{"compound": "1T-Ta2CS2", "method": "r2SCAN+rVV10", "formation energy [eV per atom]": -1.08}
{"compound": "cubic BaSmPt4", "space_group": "#216", "method": "r²SCAN", "volume [Å³ per atom]": 20.1}
{"compound": "Mg3Al14O24", "space_group": "Cm", "system": "neutral Al vacancy", "method": "r²SCAN", "remark": "unsure", "change of the net moment by a vacancy [μB]": 0.00}
{"compound": "rhombohedral NaO", "space_group": "#166", "method": "r²SCAN", "shear modulus [GPa]": 20, "Young's modulus [GPa]": 54}
{"compound": "monoclinic B3AsO6", "space_group": "#9", "method": "r²SCAN", "shear modulus [GPa]": 7, "Young's modulus [GPa]": 18}
{"compound": "tetragonal TlTe2(114)", "space_group": "#140", "method": "r²SCAN", "surface energy [J/m²]": 0.17}
{"compound": "cubic BaPbMgTeO6", "space_group": "#216", "method": "r²SCAN", "density [g/cm³]": 7.51, "energy above competing phases [meV/atom]": 4, "cohesive energy [eV/atom]": 4.65}
{"compound": "monoclinic CuO2", "space_group": "#14", "method": "r2SCAN+U+rVV10", "density [g/cm³]": 5.49, "energy above competing phases [meV/atom]": 138}